Relaxed structures from a DFT study of As on Ga's site at the perfect screw dislocation in GaAs (F-43m)

They can include metastable forms and reference structures, such as a clean host or a free molecule. Learned potentials proposed many of the starting structures, and made any amorphous part.

The defect in the dipole's cell (As289Ga287, charge +1, net moment 1 μB), relaxed in r2SCAN:
576
Lattice="21.2493 -19.6576 2.0034 20.655 19.6576 -2.0062 0 0 16.0337" pbc="T T T"
Ga 30.107 10.237 -0.969
Ga 13.837 6.891 -0.676
As 13.841 9.347 -0.744
As 27.775 9.472 -0.746
As 25.456 6.199 -0.564
Ga 16.155 10.178 -0.595
Ga 23.121 10.264 -0.564
As 16.154 12.634 -0.556
Ga 25.431 13.558 -0.588
As 18.508 6.125 -0.504
Ga 20.816 6.969 -0.487
As 20.809 9.423 -0.527
As 23.115 12.719 -0.502
Ga 18.463 13.476 -0.469
Ga 18.535 3.674 -0.362
As 18.439 15.929 -0.318
Ga 20.739 16.784 -0.289
Ga 40.731 0.401 0.035
As 20.657 19.232 -0.02
Ga 5.791 0.481 0.116
As 25.684 -3.664 0.377
Ga 14.123 -2.955 0.382
As 5.689 2.921 0.388
Ga 36.001 3.611 0.432
Ga 28.002 -2.86 0.468
As 33.683 2.732 0.585
Ga 8.004 3.694 0.622
As 11.855 -3.883 0.694
As 8.01 6.161 0.734
As 30.405 -6.958 0.832
Ga 11.813 -6.297 0.774
Ga 31.291 6.954 0.903
As 10.336 9.401 0.982
As 31.292 9.409 0.983
As 9.461 -6.968 1.122
Ga 10.33 6.939 1.063
Ga 32.715 -6.166 1.188
As 28.945 6.247 1.224
Ga 12.663 10.181 1.212
As 32.707 -3.684 1.259
As 12.726 2.784 1.33
Ga 28.922 3.827 1.292
Ga 26.614 10.282 1.3
As 15.015 6.093 1.374
As 17.323 9.38 1.427
As 24.294 9.459 1.425
As 26.617 12.741 1.37
Ga 14.98 13.454 1.432
Ga 7.042 -2.768 1.531
Ga 15.028 3.635 1.519
As 21.986 6.16 1.526
Ga 17.328 6.925 1.476
Ga 24.293 7.006 1.452
Ga 19.634 10.22 1.478
As 19.624 12.674 1.53
Ga 21.934 13.516 1.527
As 4.741 -3.641 1.59
Ga 35.033 -2.929 1.585
As 26.638 2.933 1.562
As 10.712 -0.569 1.66
As 19.707 2.852 1.68
Ga 22.004 3.707 1.664
As 21.899 15.968 1.686
Ga 26.57 0.487 1.837
As 34.872 -0.488 1.94
Ga 12.945 0.369 1.917
As 17.502 -0.453 2.024
As 24.33 -0.396 1.973
Ga 2.282 0.437 2.01
Ga 19.792 0.406 1.971
Ga 37.207 0.368 2.021
As 6.958 -0.334 2.099
As 20.008 -16.807 2.299
Ga 22.313 -15.954 2.312
As 22.198 -3.69 2.287
Ga 17.57 -2.904 2.275
Ga 24.499 -2.838 2.32
As 22.285 -13.5 2.447
As 19.924 -6.987 2.442
Ga 22.234 -6.145 2.446
As 15.27 -3.754 2.404
As 37.166 2.81 2.395
Ga 4.535 3.73 2.409
Ga 17.631 -12.743 2.494
Ga 24.596 -12.665 2.519
As 17.621 -10.286 2.544
As 24.592 -10.206 2.547
Ga 19.936 -9.444 2.493
Ga 15.281 -6.207 2.54
As 15.311 -13.585 2.591
As 26.908 -6.911 2.601
As 29.267 -3.651 2.583
Ga 10.612 -2.915 2.613
Ga 26.905 -9.369 2.679
As 9.176 3.012 2.723
Ga 32.525 3.606 2.72
Ga 12.969 -9.479 2.76
As 12.97 -7.03 2.774
Ga 29.239 -6.122 2.778
As 30.002 0.561 2.773
As 32.462 6.075 2.834
Ga 30.113 10.244 3.042
Ga 9.076 0.607 3.07
As 11.522 6.109 3.135
As 33.915 -7.021 3.201
Ga 8.29 -6.1 3.192
As 30.131 2.96 3.246
Ga 11.523 3.641 3.229
Ga 31.555 -2.875 3.272
Ga 13.839 6.92 3.334
Ga 27.779 7.003 3.283
As 13.83 9.383 3.265
As 27.786 9.458 3.274
As 8.316 -3.631 3.365
Ga 16.15 10.194 3.412
Ga 23.117 10.257 3.445
Ga 25.425 13.549 3.413
As 18.5 6.115 3.503
As 25.463 6.192 3.45
Ga 20.809 6.962 3.52
As 20.805 9.416 3.48
As 16.142 12.65 3.45
As 23.112 12.71 3.503
Ga 18.453 13.486 3.541
As 36.213 -3.749 3.578
As 16.215 2.811 3.583
Ga 18.524 3.66 3.648
Ga 25.472 3.744 3.569
Ga 38.517 -2.905 3.702
Ga 3.544 -2.834 3.653
As 23.179 2.891 3.686
As 18.423 15.941 3.692
Ga 20.725 16.792 3.722
As 27.885 -0.328 3.803
As 38.441 -0.455 3.964
As 3.386 -0.395 3.996
As 20.964 -0.423 3.997
Ga 16.261 0.372 3.966
Ga 23.239 0.445 3.967
Ga 40.738 0.402 4.011
As 20.633 19.24 4
As 13.935 -0.484 4.068
Ga 33.79 0.347 4.066
Ga 5.653 0.438 4.079
As 23.481 -16.772 4.292
Ga 18.826 -15.999 4.333
As 18.738 -3.729 4.292
Ga 21.037 -2.873 4.263
As 31.518 -0.588 4.312
Ga 18.761 -6.183 4.44
As 25.713 -3.615 4.387
Ga 14.078 -2.928 4.389
As 5.71 2.907 4.397
As 18.801 -13.543 4.477
As 25.763 -13.474 4.529
Ga 21.116 -12.696 4.46
As 21.109 -10.238 4.499
Ga 23.425 -9.396 4.535
As 16.452 -7.028 4.529
As 23.421 -6.932 4.474
Ga 28.052 -2.818 4.462
Ga 35.978 3.621 4.463
Ga 14.143 -12.779 4.644
Ga 16.455 -9.484 4.565
Ga 25.74 -6.092 4.563
Ga 28.077 -12.654 4.7
As 14.14 -10.325 4.713
As 28.079 -10.2 4.705
As 11.745 -3.666 4.679
As 33.664 2.768 4.657
Ga 7.998 3.833 4.681
As 30.414 -6.961 4.848
Ga 11.76 -6.15 4.774
As 7.988 6.256 4.757
Ga 30.405 -9.42 4.935
Ga 31.289 6.926 4.914
As 10.339 9.417 4.992
As 31.289 9.388 4.985
As 9.452 -6.951 5.138
Ga 10.334 6.957 5.069
Ga 32.756 -6.245 5.188
As 28.976 6.122 5.227
Ga 12.662 10.199 5.244
As 32.779 -3.814 5.254
Ga 26.603 10.287 5.301
As 12.719 2.734 5.367
Ga 28.946 3.653 5.418
As 15.01 6.075 5.376
As 17.321 9.378 5.429
As 24.29 9.451 5.432
As 26.601 12.738 5.377
Ga 7.06 -2.811 5.504
Ga 15.025 3.61 5.534
As 21.981 6.159 5.532
Ga 17.323 6.919 5.482
Ga 24.289 6.997 5.463
Ga 19.634 10.22 5.483
As 19.628 12.676 5.532
Ga 14.978 13.454 5.453
Ga 21.939 13.521 5.53
As 4.746 -3.656 5.589
Ga 35.063 -2.936 5.598
As 26.626 2.926 5.594
Ga 9.04 0.555 5.675
As 19.707 2.851 5.683
Ga 22.005 3.709 5.669
As 21.91 15.976 5.685
Ga 19.778 0.403 5.943
Ga 26.777 0.505 5.898
As 17.498 -0.462 5.968
As 35.065 -0.492 5.958
As 6.832 -0.391 6.028
As 24.469 -0.381 5.969
Ga 37.328 0.369 6.019
Ga 12.849 0.328 6.131
Ga 2.275 0.438 6.053
As 20.004 -16.809 6.301
Ga 22.309 -15.961 6.313
As 22.216 -3.68 6.299
Ga 17.56 -2.909 6.267
Ga 24.52 -2.825 6.342
As 15.262 -3.764 6.383
As 37.187 2.808 6.398
Ga 4.531 3.728 6.39
As 22.287 -13.505 6.452
Ga 17.628 -12.738 6.505
Ga 24.599 -12.663 6.527
Ga 19.938 -9.439 6.504
As 19.93 -6.982 6.454
Ga 15.277 -6.217 6.533
Ga 22.243 -6.138 6.456
As 15.311 -13.578 6.616
As 17.623 -10.28 6.557
As 24.592 -10.207 6.554
As 26.906 -6.923 6.608
As 29.25 -3.645 6.607
Ga 12.962 -9.488 6.734
Ga 26.91 -9.385 6.68
As 12.96 -7.034 6.72
As 9.17 2.868 6.654
Ga 29.228 -6.111 6.782
Ga 10.61 -3.017 6.825
Ga 32.434 3.633 6.807
As 32.464 6.098 6.861
Ga 30.107 10.229 7.044
As 10.695 -0.592 7.083
As 11.507 6.103 7.136
Ga 8.268 -6.109 7.21
Ga 31.587 -2.979 7.199
As 31.695 -0.563 7.173
Ga 11.479 3.64 7.203
Ga 27.776 7.002 7.246
As 33.907 -7.001 7.255
Ga 13.836 6.894 7.336
As 13.839 9.35 7.264
As 27.78 9.452 7.255
As 8.272 -3.653 7.404
As 30.137 2.836 7.38
Ga 16.153 10.181 7.419
Ga 25.429 13.559 7.425
As 18.507 6.126 7.51
As 25.464 6.182 7.453
Ga 20.815 6.969 7.529
As 20.808 9.423 7.488
Ga 23.12 10.264 7.45
As 16.152 12.636 7.456
As 23.113 12.72 7.512
Ga 18.461 13.478 7.546
As 36.21 -3.751 7.608
As 16.239 2.816 7.597
Ga 25.47 3.732 7.616
Ga 38.51 -2.903 7.725
Ga 3.559 -2.825 7.653
As 23.17 2.889 7.691
Ga 18.535 3.674 7.652
As 18.438 15.932 7.695
Ga 20.738 16.786 7.725
Ga 23.238 0.44 7.93
As 38.434 -0.456 8.016
As 3.484 -0.382 8.007
As 20.941 -0.419 7.98
As 27.814 -0.389 7.983
Ga 33.821 0.323 7.983
Ga 16.425 0.381 7.966
Ga 40.72 0.402 8.041
As 20.656 19.235 7.988
As 14.186 -0.506 8.054
Ga 5.788 0.482 8.131
As 23.474 -16.768 8.302
Ga 18.833 -15.992 8.341
As 18.725 -3.72 8.295
Ga 21.026 -2.867 8.262
Ga 18.754 -6.176 8.446
As 25.698 -3.659 8.404
Ga 14.122 -2.956 8.397
As 5.688 2.921 8.403
As 18.807 -13.539 8.483
As 25.765 -13.473 8.54
Ga 21.118 -12.698 8.464
As 21.108 -10.243 8.506
Ga 23.421 -9.405 8.544
As 16.442 -7.015 8.537
As 23.411 -6.949 8.484
Ga 28.008 -2.815 8.491
Ga 30.007 0.537 8.463
Ga 35.989 3.621 8.46
Ga 16.449 -9.472 8.575
Ga 25.725 -6.115 8.572
As 33.688 2.748 8.647
Ga 8.003 3.694 8.637
Ga 14.135 -12.748 8.659
Ga 28.072 -12.633 8.743
As 14.127 -10.286 8.722
As 28.077 -10.182 8.731
As 11.854 -3.885 8.709
Ga 11.812 -6.3 8.789
As 8.009 6.16 8.75
Ga 30.409 -9.412 8.947
As 30.409 -6.945 8.857
Ga 31.288 6.962 8.924
As 10.336 9.398 8.998
As 31.294 9.417 9
As 9.461 -6.974 9.135
Ga 10.329 6.936 9.079
Ga 32.723 -6.16 9.226
As 28.942 6.259 9.237
Ga 12.669 10.164 9.229
As 32.716 -3.684 9.325
As 12.725 2.783 9.345
Ga 28.949 3.841 9.322
Ga 26.615 10.279 9.303
As 15.015 6.092 9.386
As 17.323 9.38 9.441
As 24.295 9.458 9.436
As 26.617 12.74 9.378
Ga 7.04 -2.769 9.546
Ga 15.027 3.635 9.533
As 21.987 6.158 9.539
Ga 17.328 6.924 9.49
Ga 24.296 7.005 9.463
Ga 19.634 10.22 9.493
As 19.625 12.674 9.545
Ga 14.987 13.441 9.453
Ga 21.934 13.517 9.541
As 4.739 -3.64 9.604
Ga 35.042 -2.933 9.618
As 26.662 2.91 9.599
As 10.712 -0.57 9.675
As 19.705 2.852 9.693
Ga 22.002 3.704 9.678
As 21.899 15.969 9.701
Ga 12.945 0.368 9.932
Ga 26.593 0.442 9.908
As 17.503 -0.452 10.034
As 34.948 -0.489 9.987
As 24.332 -0.398 9.993
Ga 2.28 0.438 10.023
Ga 19.794 0.406 9.975
As 6.956 -0.334 10.114
Ga 37.254 0.377 10.05
As 20.007 -16.806 10.311
Ga 22.311 -15.954 10.326
As 22.193 -3.693 10.301
Ga 17.57 -2.903 10.288
Ga 24.491 -2.838 10.337
As 15.271 -3.751 10.418
As 37.183 2.819 10.409
Ga 4.535 3.729 10.425
As 22.285 -13.499 10.462
Ga 17.633 -12.738 10.511
Ga 24.596 -12.664 10.535
Ga 19.936 -9.443 10.509
As 19.923 -6.987 10.458
Ga 22.232 -6.146 10.461
As 15.317 -13.576 10.613
As 17.623 -10.282 10.56
As 24.594 -10.205 10.564
As 26.911 -6.906 10.621
Ga 15.282 -6.204 10.555
As 29.267 -3.624 10.626
Ga 10.612 -2.915 10.628
Ga 26.907 -9.364 10.696
As 9.175 3.01 10.739
Ga 12.969 -9.474 10.776
As 12.971 -7.026 10.79
Ga 29.241 -6.099 10.799
Ga 32.487 3.659 10.762
As 32.481 6.118 10.856
Ga 29.984 0.646 11.011
Ga 9.075 0.605 11.085
Ga 30.113 10.255 11.056
As 33.927 -7.044 11.221
Ga 8.29 -6.1 11.204
Ga 11.523 3.638 11.245
As 11.523 6.105 11.151
As 30.13 3.05 11.293
Ga 27.769 7.033 11.284
As 13.835 9.371 11.283
As 27.781 9.48 11.285
As 8.316 -3.631 11.379
Ga 31.567 -2.917 11.368
Ga 13.841 6.911 11.352
Ga 16.153 10.185 11.431
Ga 25.428 13.547 11.426
As 18.5 6.114 11.518
As 25.461 6.198 11.462
Ga 20.81 6.961 11.533
As 20.806 9.415 11.494
Ga 23.118 10.258 11.457
As 16.149 12.641 11.47
As 23.112 12.711 11.518
As 36.231 -3.763 11.598
As 16.214 2.812 11.598
Ga 25.472 3.746 11.572
Ga 18.459 13.481 11.559
Ga 38.53 -2.908 11.723
Ga 3.545 -2.834 11.668
As 23.175 2.894 11.7
Ga 18.522 3.659 11.662
As 18.432 15.936 11.712
Ga 20.732 16.79 11.741
As 27.877 -0.337 11.905
As 38.476 -0.457 11.988
As 3.384 -0.395 12.011
As 20.947 -0.424 12.008
Ga 16.264 0.373 11.979
Ga 23.215 0.447 11.968
Ga 40.763 0.403 12.032
As 20.643 19.238 12.025
As 13.937 -0.482 12.083
Ga 5.652 0.438 12.094
Ga 33.914 0.372 12.096
As 23.481 -16.772 12.306
Ga 18.837 -15.994 12.35
As 18.735 -3.726 12.308
Ga 21.031 -2.873 12.275
As 31.669 -0.558 12.33
As 25.685 -3.643 12.403
Ga 14.08 -2.926 12.404
As 5.709 2.906 12.413
As 18.807 -13.539 12.493
As 25.762 -13.475 12.545
Ga 21.119 -12.696 12.476
As 21.107 -10.24 12.515
As 16.454 -7.019 12.545
As 23.409 -6.943 12.49
Ga 18.762 -6.18 12.456
Ga 27.983 -2.776 12.459
Ga 36.006 3.642 12.474
Ga 16.462 -9.472 12.581
Ga 23.421 -9.402 12.551
Ga 25.723 -6.104 12.579
Ga 14.153 -12.753 12.66
Ga 28.075 -12.658 12.716
As 14.149 -10.304 12.73
As 28.076 -10.204 12.721
As 11.746 -3.661 12.695
As 33.697 2.792 12.652
Ga 7.997 3.83 12.698
Ga 11.762 -6.145 12.79
As 7.987 6.252 12.774
As 30.413 -6.972 12.864
Ga 31.286 6.955 12.92
Ga 30.403 -9.429 12.95
As 10.34 9.408 13.007
As 31.29 9.411 13.003
Ga 10.333 6.95 13.085
As 9.453 -6.942 13.154
Ga 32.764 -6.303 13.212
As 32.806 -3.882 13.287
Ga 28.92 3.766 13.336
As 28.952 6.21 13.254
Ga 12.667 10.176 13.265
Ga 26.601 10.293 13.319
As 12.719 2.733 13.385
As 15.011 6.073 13.396
As 17.323 9.374 13.448
As 24.289 9.457 13.448
As 26.601 12.742 13.396
Ga 7.061 -2.811 13.52
As 21.98 6.162 13.548
Ga 17.325 6.916 13.5
Ga 24.287 7.005 13.471
Ga 19.637 10.217 13.5
Ga 14.984 13.441 13.472
Ga 21.943 13.519 13.548
As 4.747 -3.658 13.604
Ga 35.08 -2.964 13.615
As 26.627 2.94 13.597
Ga 15.026 3.608 13.553
As 19.631 12.673 13.551
Ga 9.039 0.554 13.691
As 19.703 2.853 13.699
Ga 22 3.711 13.68
As 21.913 15.974 13.705
Ga 26.675 0.499 13.837
As 17.494 -0.46 13.986
As 35.142 -0.512 13.971
As 6.831 -0.391 14.044
As 24.398 -0.383 13.993
Ga 19.771 0.405 13.958
Ga 37.388 0.375 14.049
Ga 12.851 0.328 14.148
Ga 2.282 0.437 14.075
As 20.014 -16.808 14.317
Ga 22.316 -15.96 14.331
As 22.201 -3.684 14.316
Ga 17.56 -2.907 14.284
Ga 24.5 -2.828 14.347
As 15.263 -3.76 14.4
As 37.204 2.811 14.408
Ga 4.532 3.727 14.409
As 22.289 -13.505 14.47
Ga 17.639 -12.729 14.522
Ga 24.6 -12.666 14.545
Ga 19.94 -9.437 14.521
As 19.927 -6.981 14.472
Ga 22.237 -6.141 14.472
As 15.323 -13.562 14.629
As 17.627 -10.274 14.574
As 24.589 -10.211 14.571
As 26.897 -6.934 14.621
Ga 15.28 -6.212 14.551
As 29.216 -3.666 14.595
Ga 12.965 -9.476 14.75
Ga 26.907 -9.393 14.697
As 12.962 -7.024 14.738
As 9.17 2.868 14.672
Ga 29.218 -6.129 14.794
Ga 10.611 -3.016 14.843
Ga 32.481 3.657 14.767
As 31.681 -0.612 14.903
As 32.464 6.114 14.863
As 10.697 -0.591 15.1
Ga 8.269 -6.106 15.228
Ga 31.55 -3.047 15.169
Ga 11.478 3.639 15.221
As 11.507 6.101 15.155
As 33.918 -7.03 15.277
As 30.122 2.968 15.318
Ga 27.763 7.03 15.276
As 8.273 -3.651 15.421
As 36.22 -3.763 15.628
As 16.239 2.817 15.617
Ga 25.456 3.753 15.597
Ga 38.518 -2.91 15.743
Ga 3.563 -2.828 15.671
As 23.164 2.895 15.706
As 27.71 -0.432 15.939
Ga 33.83 0.323 15.9
Ga 29.848 0.629 15.921
As 3.487 -0.384 16.028
As 20.922 -0.418 16.006
Ga 16.426 0.381 15.987
Ga 23.207 0.446 15.951
As 14.187 -0.505 16.074
As 38.447 -0.463 16.051
As 23.476 -16.769 16.321
As 18.722 -3.72 16.315
Ga 21.022 -2.867 16.282
Ga 18.849 -15.988 16.358
As 18.812 -13.537 16.5
Ga 21.122 -12.697 16.482
As 21.109 -10.242 16.523
As 23.407 -6.951 16.5
Ga 18.754 -6.176 16.465
As 25.764 -13.474 16.558
Ga 16.452 -9.47 16.591
Ga 23.421 -9.406 16.561
As 16.442 -7.014 16.555
Ga 25.721 -6.123 16.585
Ga 14.141 -12.741 16.669
As 14.128 -10.281 16.738
As 28.076 -10.186 16.747
Ga 28.072 -12.636 16.761
Ga 30.409 -9.422 16.962
